DFT results

Q: What does PW91 give for cubic Mg2Zn (Fm-3m)?
A: The calculated electronic band gap is 0.00 eV.